Calculated properties

Ta2FeCoPd4 (space group Cmmm)
functional: DFT (r2SCAN)
ρ_calc: 12.92 g/cm3
mean nearest-neighbour (NN) spacing: 2.692 Å
lattice parameter a: 5.391 Å
unit-cell edge length b: 7.965 Å
c: 5.403 Å
mean distance d_avg of the 12 nearest atoms from the Pd site: 2.738 Å

Ba2Au (space group R-3m)
functional: DFT (r2SCAN)
ρ_calc: 5.187 g/cm3
mean nearest-neighbour (NN) spacing: 3.272 Å
lattice parameter a: 4.771 Å
c: 22.97 Å
mean distance d_avg of the 6 nearest atoms from the Au site: 3.272 Å

CoAsTe (space group Pmn21)
functional: DFT (r2SCAN)
ρ_calc: 7.873 g/cm3
mean nearest-neighbour (NN) spacing: 2.420 Å
lattice parameter a: 3.721 Å
unit-cell edge length b: 4.956 Å
c: 5.980 Å
mean distance d_avg of the 6 nearest atoms from the Co site: 2.458 Å

Mg3Cu2Sn (space group P4/mmm)
functional: DFT (r2SCAN)
ρ_calc: 4.910 g/cm3
mean nearest-neighbour (NN) spacing: 2.779 Å
lattice parameter a: 3.148 Å
c: 10.88 Å
mean distance d_avg of the 12 nearest atoms from the Sn site: 3.205 Å

HfTeH2 (space group Pmn21)
functional: DFT (r2SCAN)
ρ_calc: 9.238 g/cm3
mean nearest-neighbour (NN) spacing: 2.190 Å
lattice parameter a: 3.606 Å
unit-cell edge length b: 5.436 Å
c: 5.651 Å
mean distance d_avg of the 14 nearest atoms from the Te site: 3.082 Å

HfZr3Ag2 (space group P4mm)
functional: DFT (r2SCAN)
ρ_calc: 8.764 g/cm3
mean nearest-neighbour (NN) spacing: 3.011 Å
lattice parameter a: 3.248 Å
c: 11.99 Å
mean distance d_avg of the 12 nearest atoms from the Ag site: 3.095 Å

LaPtGa (space group P63/mmc)
functional: DFT (r2SCAN)
ρ_calc: 9.803 g/cm3
mean nearest-neighbour (NN) spacing: 2.796 Å
lattice parameter a: 4.448 Å
c: 7.982 Å
mean distance d_avg of the 12 nearest atoms from the La site: 3.252 Å

Mg3Cd2O5 (space group C2/m)
functional: DFT (r2SCAN)
ρ_calc: 5.758 g/cm3
mean nearest-neighbour (NN) spacing: 2.150 Å
lattice parameter a: 10.35 Å
unit-cell edge length b: 3.114 Å
c: 7.778 Å
lattice angle β of the conventional cell: 119.7 degrees